Simulation summary

## AlN(10-10) with all Al on-top sites singly occupied by NH2 and all N on-top sites by H, band of the antisymmetric N-H stretch of weakly hydrogen-bonded NH2 bonded to Al (3 modes per cell) at the reacting site before the step N-H* + Hf(NEtMe)4 → N-Hf(NEtMe)3* + HNEtMe, A_cell = 0.9 nm²
rev-vdW-DF2 results
⟨d⟩ of the stretching bonds: 1.023 Å

## La_Hf + V_O complex at the (100)-plane 180° domain wall in Pca2₁ orthorhombic Hf0.5Zr0.5O2, unchanged tetragonal pattern, no offset of the polar layers, alternating (001) cation layers, defect complex of charge +1 at (0, 0, 0) and (0.25, -0.25, -0.25) in the nonpolar parent's unit cell, 3-coordinated O site, one complex per 51 Å² of domain wall, wall propagating by O shifts within the same cation tetrahedron
HSE06 on r2SCAN+rVV10 geometries results
remark: not checked against measurements; depends on the cell's width
activation energy for motion of an equal area of pristine domain wall: 0.297 eV

## first transition state for Si–O bond cleavage in Si(OSiH3)F2-OSiH3 (SiO2 cluster model) by NH3 in water, 3 further explicit waters, etchant at 1 mol/L, associative path; at this point: Si-N forms
ωB97M-V/SMD//B3LYP-D4 results
Si-O Wiberg bond order (bond to the leaving group): 0.78
intrinsic atomic orbital partial charge on the central silicon atom: 2.03 e
leaving-oxygen IAO charge: -1.01 e
forming-bond Si–N Wiberg index: 0.12

## amorphous In-Ga-Zn oxide (In:Ga:Zn = 4:2:3), O atom (bonded to 1 In, 1 Ga and 1 Zn at 1.83 to 2.10 Å) (the lower in coupling of 2 such), defect-free, quenched sample 6
LAK on r2SCAN geometries results
remark: such values missed their lab check; a learned potential made the glass
C_Q (e²qQ/h) of ¹⁷O: 3.96 MHz

## O vacancy near the amorphous SiO2/amorphous InGaZnO4 interface, 0.3 Å into the amorphous SiO2 from interface 1, total charge +2, reaction: H in the O vacancy + H on a nearby anion → the vacancy + H2
HSE06 results
remark: one path at one site in one model; the H2 is bound to the site; not checked against measurements
forward barrier height: 1.95 eV

## a-In-Zn-O (cation ratio In:Zn = 1:3), Zn atom (bonded to 4 O; 3.18 Å from the defect) at an O vacancy holding two H (charge +2; as one H on metal and a hydroxyl; the missing O was bonded to 1 In and 3 Zn; nearest metals Zn at 2.0 Å, Zn at 2.3 Å, Zn at 2.4 Å, In at 2.4 Å and Zn at 3.2 Å)
r²SCAN results
remark: not checked against measurements; a learned potential made the glass; without the cell's charged background, about 0.2 eV higher per unit of positive charge; with the core hole its sign may differ
initial-state Zn 1s core-level binding energy shift relative to the Zn average in the defect-free film: 0.48 eV
initial-state contribution to the Zn 1s binding energy shift, referenced to the same atom with no defect present: 0.07 eV

## insertion reaction SiH4 + GeH2 → GeH3SiH3 in the gas phase
ωB97M-V//ωB97X-D3(BJ) results
Eckart tunnelling factor κ at 100 °C for the highest TS: 1
Eckart tunnelling factor κ at 200 °C for the highest TS: 1
Eckart tunnelling factor κ at 300 °C for the highest TS: 1
Eckart tunnelling factor κ at 400 °C for the highest TS: 1

## α-quartz silicon dioxide (space group P3_221), F replacing O complexed with a vacancy on the Si sublattice, charge +1, C1 symmetry, local vibrational mode: the 2nd highest of 2 found about its light atoms, mainly a stretch of Si-F, in a phonon gap
HSE06 at r2SCAN's lattice results
remark: its lab check passed, but had no case like this; further local modes may be missing
vibrational wavenumber in the harmonic approximation using a cell with 72 sites and a single k point: 968 cm^-1